Calculated properties

Q: What does r²SCAN on r²SCAN+rVV10 geometries give for the reaction Si-N + H2S → Si-SH + H-N of one molecule with one Si-N bond in SiOCN glass (H atomic fraction 11%, model stoichiometry Si<sub>40</sub>O<sub>40</sub>N<sub>18</sub>C<sub>10</sub>H<sub>14</sub>) (mean value for 3 representative bonds) (remark: barely checked against measurements; the glass is a bond-switching model; probably about 0.2 eV too low, to judge by coupled cluster on molecules; at some sites the attacked bond doesn't fully break)?
A: The barrier height ΔE‡ relative to the infinitely separated molecule and glass is 2.50 eV and the transition-state energy above the molecule's lowest state beside the bond is 2.66 eV.

Task: estimate the binary-encounter-Bethe (BEB) theory on G0W0 levels//ωB97X-D3(BJ) result for gaseous ZnMe(iPr) (name: isopropyl(methyl)zinc) (remark: not checked against measurements).
Answer: total electron impact ionisation cross-section at 10 eV 0.212 Å², total electron impact ionisation cross-section at 12 eV 0.689 Å², total electron impact ionisation cross-section at 15 eV 2.30 Å², total electron impact ionisation cross-section at 20 eV 5.70 Å², total electron impact ionisation cross-section at 30 eV 10.6 Å² and total electron impact ionisation cross-section at 50 eV 14.6 Å²

Task: estimate the LAK on r²SCAN geometries result for an O atom (bonded to 1 Ga and 3 Zn; 2.90 Å from the defect) at an O vacancy (charge +2; the missing O was bonded to 1 Ga and 3 Zn; nearest metals Zn at 2.5 Å, Zn at 2.7 Å, Zn at 2.8 Å, Zn at 2.9 Å and Ga at 3.0 Å) in amorphous Ga-Zn oxide (Ga:Zn = 1:2) (remark: such values missed their lab check; a learned potential made the glass; includes a lasting rearrangement of the glass).
Answer: ¹⁷O quadrupole coupling constant (C_Q) -2.36 MHz

Q: What does B3LYP-D4/C-PCM give for the TiO<sub>2</sub> model cluster Ti(OH)<sub>3</sub>-OTi(OH)<sub>3</sub> at the second intermediate of its titanium–oxygen bond cleavage by HF in aqueous medium (no further explicit waters, etchant at 1 mol/L, a path on which the metal first binds the new group; at this point: with the bond whole and a new group other than water on the metal)?
A: The length of the Ti–O bond to the leaving group is 2.245 Å, the length of the new Ti-F bond is 1.836 Å and the ∠(new ligand–central atom–leaving group) is 79 deg.

Task: estimate the DLPNO-CCSD(T)/CBS//B3LYP-D4 plus ωB97M-V/SMD solvation result for the reaction Si(OH)<sub>3</sub>-OH + H2O (Si–O cleavage, aq) (no added explicit waters, c(etchant) = 1 mol dm⁻³, via an associative pathway) (remark: this method missed its lab check; the change with temperature is unreliable).
Answer: log10 of the Eyring rate constant per bond (s⁻¹) in pure water at 80 °C -10.0 and log10 of the Eyring rate constant per bond (s⁻¹) in pure water at 160 °C -6.7

Q: What does LAK on r²SCAN geometries give for a Ga atom (bonded to 4 O at 1.83 to 1.85 Å) in a-Ga-Zn-O (cation ratio Ga:Zn = 5:1) (pristine structure from quench run 8) (remark: such values missed their lab check; a learned potential made the glass)?
A: The ⁷¹Ga quadrupolar coupling constant C_Q is -18.5 MHz.

Task: estimate the result of a mean-field microkinetic model on r²SCAN+rVV10//rev-vdW-DF2 (worse than guessing on published processes) for three-step thermal ALD of Ru on Ru(10-15) with the pulse sequence Ru(acac)2(CO)<sub>2</sub>–O<sub>3</sub>–H<sub>2</sub> (doses: 10 Pa for 2 s then 100 Pa for 10 s then 100 Pa for 10 s, with 5 s purges, acac: acetylacetonate) (remark: this model missed its lab check; every site acts as a step edge in the model; the model has no sink for the precursor's carbon, so any that stays limits growth; no growth of Ru; that may be false, as this functional puts deposition too far uphill; not yet steady).
Answer: net Ru atom uptake per ALD cycle at 100 °C 0.055 atoms/nm²

Task: estimate the HSE06 on r²SCAN geometries result for Nb_Si at the 60° perfect dislocation in Si (silicon) (Fd-3m) (Burgers vector 1/2⟨110⟩, line along ⟨110⟩, glide plane (111), core structure: glide set, with a 5/7 ring and its core atoms paired along the line, one defect per 15.4 Å of line) (remark: the same calculation in r2SCAN missed its lab check).
Answer: segregation energy to the dislocation with E<sub>F</sub> at VBM + 0.23 eV, sign chosen so that positive means attraction 1.96 eV and segregation energy to the dislocation with E<sub>F</sub> at VBM + 0.73 eV, sign chosen so that positive means attraction 1.70 eV

Task: estimate the B2GP-PLYP-D3(BJ)//ωB97X-D3(BJ) result for the gas-phase dissociative electron attachment e⁻ + SbCl2(NEtMe) → SbCl(NEtMe) + Cl⁻ (remark: not checked against measurements).
Answer: 0 K thermochemical threshold energy -0.04 eV

Q: What does r²SCAN-D4/SMD//B3LYP-D4 give for the GeH<sub>2</sub>(GeH<sub>3</sub>)-GeH<sub>3</sub> + F⁻ reaction in water (Ge-Ge cleavage, Ge cluster model) (2 additional explicit water molecules, 1 M etchant, direct pathway without an adduct, not the lowest path found) (remark: this method missed its lab check; rough, as a constrained structure stands in for a saddle; ωB97M-V's barriers for Ge and SiGe are far above those from measured etch rates)?
A: The Gibbs free energy of activation ΔG‡ at 25 °C for the greatest climb from the reactants or any previously reached minimum is 132.6 kJ/mol.

Task: estimate the r2SCAN meta-GGA result for a Zn atom (bonded to 4 O; 3.08 Å from the defect) at an O vacancy (charge +2; the missing O was bonded to 2 In and 2 Zn; nearest metals Zn at 2.2 Å, Zn at 2.7 Å, In at 2.8 Å, In at 3.0 Å and Zn at 3.1 Å) in amorphous In-Zn oxide (In:Zn = 1:2) (remark: such values missed their lab check; a learned potential made the glass).
Answer: ⁶⁷Zn C_Q -17.0 MHz and asymmetry parameter of the nuclear quadrupole interaction 0.84

Q: What does optB88-vdW//rev-vdW-DF2 give for the reaction Si(CH3)3(OCH(CH2N(CH3)2)(CH3))* → Si(CH3)2(OCH(CH2N(CH3)2)(CH3))* + CH3* on Cu(111) (remark: the same calculation in rev-vdW-DF2 missed its lab check)?
A: The E<sub>TS</sub> − E<sub>IS</sub>, with the adsorbed reactant as initial state is 1.86 eV and the E<sub>a</sub>,app (from the gas-phase reactant) is 0.70 eV.

Task: estimate the DD-PBE0 on HSE06 geometries result for the Na–S complex (Na<sub>Zn</sub>–S<sub>O</sub>) in ZnO (zinc oxide) (charge 0, spin 1/2, about C3v symmetry, nucleus: Zn with 3 O at 1.93 to 1.96 Å and 1 S at 2.28 Å, 2.28 Å from the atom with the most spin, mean of 3 alike) (remark: this charge is never the stable one; the isotropic part lacks core polarization).
Answer: ⁶⁷Zn Fermi contact parameter a -12.4 MHz and ⁶⁷Zn anisotropic hyperfine constant b (A∥ = a + 2b) -1.39 MHz

Task: estimate the LAK on r²SCAN geometries result for a Ga atom (bonded to 4 O at 1.81 to 1.90 Å) (the 2nd highest in coupling of 3 such) in amorphous In-Ga-Zn oxide (In:Ga:Zn = 1:4:1) (defect-free, quenched sample 6) (remark: such values missed their lab check; a learned potential made the glass; the sign means little, as η is near 1).
Answer: ⁷¹Ga quadrupolar coupling constant C_Q 13.8 MHz

Task: estimate the HSE06 hybrid DFT result for the Al–C complex (Al<sub>Si</sub>–C<sub>Si</sub>) in alpha-quartz silica (P3<sub>2</sub>21) (charge-state-specific ground-state geometry) (remark: not checked against measurements).
Answer: relaxation volume in charge state 0 0.1 Å^3

Q: What does LAK on r²SCAN geometries give for a Zn atom (bonded to 4 O; 2.44 Å from the defect) (the lower in coupling of 2 such) at an O vacancy holding two H (charge +2; as one H on metal and a hydroxyl; the missing O was bonded to 3 In and 1 Zn; nearest metals Zn at 1.7 Å, In at 2.0 Å, In at 2.6 Å, In at 3.0 Å and In at 3.6 Å) in a-In-Zn-O (cation ratio In:Zn = 1:3) (remark: such values missed their lab check; a learned potential made the glass)?
A: The ⁶⁷Zn C_Q is 21.1 MHz.